DFT results

| crystal | symmetry | case | functional | remark | result |
|---|---|---|---|---|---|
| CuTaO3 | R-3 | - | Meep, on r2SCAN+U with the gap of HSE06 | - | extinction ratio of the wire-grid polariser at a wavelength of 248 nm 9.4 dB; 248 nm transmittance as a wire-grid polarizer 51 % |
| ordered Mg0.75Cd0.25Te | Pmn2_1, orthorhombic | gap: HSE06, wavelength: 248, period: 100, width: 30, height: 150 | an index that was given by hand | with an index that was given by hand | extinction ratio of the wire-grid polariser at a wavelength of 248 nm 64.5 dB; 248 nm transmittance as a wire-grid polarizer 41 %; Re(ñ) of the film at 248 nm 2.77; film extinction coefficient at 248 nm 1.58 |